Computed values

r2SCAN + T-matrix and Boltzmann transport run on zinc-blende carborundum, W_Si center, charge state +2, free-carrier scattering neglected (remark: this method missed its lab check on dopants that give free carriers; the defect's scattering is probably a little low; rough, as it's largely extrapolated to long waves) finished: 300 K lattice thermal conductivity at a defect density of 1E21 cm-3 = 44.8 W m⁻¹ K⁻¹